{"formula": "Zr₂PbBaO₆", "sg": "#25", "case": "under biaxial strain of +2% in the (001) plane", "xc": "PW91", "remark": "doubtful", "hole mass (harmonic mean over directions) [m_e]": 1.605}
{"formula": "AlTaO4", "sg": "C2/c", "case": "+2.25% biaxial strain in the (001) plane", "xc": "PBEsol", "remark": "doubtful", "hole mass (harmonic mean over directions) [m_e]": 2.253}
{"formula": "W₂NaK₃O₆", "sg": "#147", "xc": "r2SCAN", "hole mass (harmonic mean over directions) [m_e]": 3.139}
{"formula": "Au₆Cs₄S₅", "sg": "#157", "case": "under biaxial strain of +4.5% in the (0001) plane", "xc": "r2SCAN", "hole mass (harmonic mean over directions) [m_e]": 2.388}
{"formula": "VCoSi", "sg": "F-43m", "xc": "PBE", "hole mass (harmonic mean over directions) [m_e]": 0.718, "shear modulus (Hill average) [GPa]": 105.4, "Young's modulus (Hill average) [GPa]": 267.3, "elastic constant C11 [GPa]": 319.8, "elastic constant C12 [GPa]": 128.8}
{"formula": "monoclinic In₂Ge₂O₇", "case": "+0.8% axial strain in the [100] direction", "xc": "PBE", "hole mass (harmonic mean over directions) [m_e]": 1.127, "energy relative to the unstrained cell [meV/atom]": 0.273, "uniaxial stress, positive in tension [GPa]": 0.976}
{"formula": "ZrSn3Se8", "sg": "P-3m1", "case": "-1.5% biaxial strain in the (0001) plane", "xc": "r2SCAN", "hole mass (harmonic mean over directions) [m_e]": 0.643}
{"formula": "Al4TeSe2S", "sg": "P3m1", "xc": "PBE+D3", "hole mass (harmonic mean over directions) [m_e]": 0.314}
{"formula": "Al₄GaInN₆", "sg": "#8", "case": "under biaxial strain of +1.6% in the (100) plane", "xc": "LDA", "remark": "doubtful", "hole mass (harmonic mean over directions) [m_e]": 0.903}
{"formula": "HfGe₂TiO₈", "sg": "#12", "case": "under biaxial strain of +1% in the (010) plane", "xc": "GLLB-SC", "hole mass (harmonic mean over directions) [m_e]": 2.107}
{"formula": "ScLaSe₃", "sg": "#156", "xc": "r2SCAN", "hole mass (harmonic mean over directions) [m_e]": 0.509}
{"formula": "ScGa2AlO6", "sg": "Cm", "case": "at 10 GPa", "xc": "PBE", "remark": "doubtful", "hole mass (harmonic mean over directions) [m_e]": 3.250}
{"formula": "SnTiPb₂O₆", "sg": "#99", "xc": "LAK", "hole mass (harmonic mean over directions) [m_e]": 0.718}
{"formula": "Mg₃N₂O₈", "sg": "#14", "xc": "PBE+D3", "remark": "doubtful", "hole mass (harmonic mean over directions) [m_e]": 7.118}
{"formula": "21R-SiC", "sg": "#160", "case": "+0.75% axial strain in the [0001] direction", "xc": "PBE", "hole mass (harmonic mean over directions) [m_e]": 0.694, "energy relative to the unstrained cell [meV/atom]": 0.937, "uniaxial stress, positive in tension [GPa]": 3.876, "lab value": "SiC (6H, P63mc): hole mass 1 m_e (p-type, Hall measurements)"}
{"formula": "TiSi₂O₆", "sg": "#5", "xc": "LDA+U", "hole mass (harmonic mean over directions) [m_e]": 2.634}
{"formula": "TiCuRbN₂", "sg": "#115", "xc": "PBE", "hole mass (harmonic mean over directions) [m_e]": 1.455}
{"formula": "CaSnCl4", "sg": "P4/nmm", "case": "at 3 GPa", "xc": "rev-vdW-DF2", "hole mass (harmonic mean over directions) [m_e]": 1.293}
{"formula": "cubic perovskite PbSnO3", "sg": "Pm-3m", "xc": "PBEsol", "remark": "doubtful", "hole mass (harmonic mean over directions) [m_e]": 1.380}
{"formula": "CdSn₃O₄", "sg": "#8", "xc": "rev-vdW-DF2", "hole mass (harmonic mean over directions) [m_e]": 1.521}
{"formula": "LiSbS2", "sg": "P3m1", "xc": "WC", "hole mass (harmonic mean over directions) [m_e]": 0.120}
{"formula": "cubic perovskite TiPbO₃", "xc": "revPBE", "hole mass (harmonic mean over directions) [m_e]": 0.453}
{"formula": "TiCdTl₂Te₄", "sg": "#121", "xc": "PBE", "hole mass (harmonic mean over directions) [m_e]": 0.597}
{"formula": "Cd4ZnSe5", "sg": "Imm2", "xc": "LDA", "hole mass (harmonic mean over directions) [m_e]": 0.096}